Crystal  Symmetry  Case  Theory  Result
potassium ferrite  No. 122  Ag replacing K (AgK), 1 in 8  vdW-DF-cx  net magnetic moment of the simulation cell (spin only) 0.000 Bohr magnetons; maximum atom-resolved spin moment 3.551 Bohr magnetons
Ge3Se2Te  P21/m  (010) surface, 4.0 Å film  DFT (LDA)  E_vac − E_CBM 3.9 eV
Bi2Te3-type indium(III) telluride  No. 166  Cu replacing In (CuIn), 1 in 14  r2SCAN+D3(BJ)  DOS near E_F (about ±0.4 eV) 0.403 states/eV per atom
BiCaMg  No. 139  (100) face, 4.5 Å film  DFT-r2SCAN  calculated minimum direct band gap 0.401 eV